Computed values

r²SCAN+rVV10 gives ULiKSe$_{3}$ (#63) a formation energy per atom of -1.56 eV atom⁻¹.
r²SCAN predicts that Sc$_{6}$Si$_{2}$C (#225) has a formation energy per atom of -0.57 eV atom⁻¹.
r²SCAN gives InZnAg$_{2}$Ca$_{4}$ (#166) a formation energy per atom of -0.33 eV atom⁻¹.
r²SCAN predicts that Rh$_{6}$NbMg$_{5}$ (#65) has a formation energy per atom of -0.59 eV atom⁻¹.
r²SCAN+rVV10 predicts that PuCdKBr$_{6}$ (#163) has a formation energy per atom of -1.62 eV atom⁻¹.
r²SCAN gives KInGeO4 (P21/m) a formation energy per atom of -1.81 eV atom⁻¹.
r²SCAN gives In$_{7}$Sr$_{11}$ (#225) a formation energy per atom of -0.46 eV atom⁻¹.
r²SCAN+rVV10 predicts that WMoSe3S (P3m1) has a formation energy per atom of -0.73 eV atom⁻¹.
r²SCAN+rVV10 gives Cs2VTe2Se (C2/m) a formation energy per atom of -1.05 eV atom⁻¹.
r²SCAN+rVV10 gives CuIBr$_{3}$ (#2) a formation energy per atom of -0.21 eV atom⁻¹.
r²SCAN+rVV10 gives ZrSe$_{2}$ (zirconium(IV) selenide) (#194) a formation energy per atom of -1.48 eV atom⁻¹.
r²SCAN gives Ti3Zn4 (R-3) a formation energy per atom of -0.19 eV atom⁻¹.
r²SCAN+rVV10 gives Zr3Se4 (P63/m) a formation energy per atom of -1.56 eV atom⁻¹.
r²SCAN+U predicts that Bi2ZnCoO6 (R3) has a formation energy per atom of -1.27 eV atom⁻¹.
r²SCAN+rVV10 gives MgAgBi (F-43m) a formation energy per atom of -0.13 eV atom⁻¹.
r²SCAN+rVV10 gives Rb2TiI4Cl2 (C2/m) a formation energy per atom of -1.54 eV atom⁻¹.
r²SCAN+rVV10 predicts that PaRbCsBr$_{6}$ (#163) has a formation energy per atom of -1.86 eV atom⁻¹.
In the lab, CaSO3 (phase not stated) shows a formation enthalpy of -2.396 eV/atom (298 K). r²SCAN predicts that CaSO$_{3}$ (calcium sulphite) (#14) has a formation energy per atom of -2.31 eV atom⁻¹.
r²SCAN+U gives VCaNaF$_{6}$ (#102) a formation energy per atom of -3.52 eV atom⁻¹.
r²SCAN predicts that SnAl$_{2}$La$_{5}$ (#140) has a formation energy per atom of -0.51 eV atom⁻¹.
r²SCAN predicts that Ni$_{9}$FeSb$_{2}$ (#123) has a formation energy per atom of -0.09 eV atom⁻¹.
r²SCAN predicts that WZr$_{4}$C$_{5}$ (#166) has a formation energy per atom of -0.78 eV atom⁻¹.
r²SCAN+rVV10 predicts that CeRb$_{2}$S$_{2}$Cl$_{2}$ (#139) has a formation energy per atom of -2.09 eV atom⁻¹.
r²SCAN gives Ti8Si2Sb (C2/m) a formation energy per atom of -0.47 eV atom⁻¹.